Computed values

At the rev-vdW-DF2 level, a bilayer of α-In2Se3 (fourfold side up) on α-In2Se3 (fourfold side down) midway between AbBcA BcAaB and AbBcA CaBbC stacking (sites lettered from the bottom, anions in capitals) (remark: not checked against measurements; sensitive to the choice of valence shells) shows an energy relative to AbBcA BcAaB stacking of 33.62 meV per unit cell and a d_int (distance between the layers' facing atomic planes) of 3.070 angstrom. According to r2SCAN+rVV10, the reaction N-AlMe(OiPr)* + NH2 → N-Al(OiPr)(CH2)* + NH3 (hydrogen abstraction by a radical; following N-H* + AlMe2(OiPr) → N-AlMe(OiPr)* + CH4; the grafted Al is bonded to one N and one NH2 of the surface) on AlN(10-10), with one NH2 on each top Al and one H on each top N (0.93 nm² cell) (remark: not checked against measurements; no other adsorption site was searched) has a pre-reaction adsorption energy (negative = energetically favorable) of -0.22 eV.